First-principles data

| crystal | space group | system | functional | frequency of the lowest Γ-point optical mode (negative values denote imaginary frequencies) [cm-1] |
|---|---|---|---|---|
| L10 PdZn | P4/mmm, #123 | uniaxial strain ε = +1.6% along [001] | PET-MAD-S 1.6 (machine-learned potential) | 174.8 |